- In-Ga-Zn oxide (amorphous, 4:1:1 metal atomic ratio), O atom (bonded to 2 In and 1 Ga; 2.85 Å from the defect) at an O vacancy holding one H (charge +1; as H on metal; the missing O was bonded to 1 In and 2 Ga; nearest metals Ga at 1.8 Å, In at 2.3 Å, Ga at 2.7 Å, In at 3.6 Å and In at 3.6 Å): r²SCAN (remark: such values missed their lab check; a learned potential made the glass) C_Q (e²qQ/h) of ¹⁷O 3.45 MHz, EFG tensor asymmetry 0.15
- Ru(EtCp)2 adsorbed on β-Si3N4(0001) with 6.0 NH2 and 6.0 NH per nm², molecular adsorption, coverage 0.67 nm⁻²: rev-vdW-DF2//r2SCAN+rVV10 (remark: not checked against measurements) adsorption energy E_ads (negative = exothermic) -0.68 eV
- am-SiO2 with a surface concentration of 4.1 Si-CH3 moieties per nm², surface Si atom (bonded to 3 O and C; 1.6 Å below the surface's top heavy atom; one of 4 alike): r2SCAN+rVV10 (remark: one small patch, and a learned potential made the glass) length of the shortest silicon–oxygen bond 1.61 Å, Si-O bond length (max) 1.66 Å, r(Si-C) 1.84 Å
- cubic RhSi (P213), Rh randomly substituted for Si, 12% of Si sites, equivalent to 6.2 per 100 total lattice sites: GGA-PBEsol smallest nearest-neighbour separation between silicon atoms 2.63 Å, shortest Si–Rh distance 2.30 Å, smallest nearest-neighbour separation between rhodium atoms 2.50 Å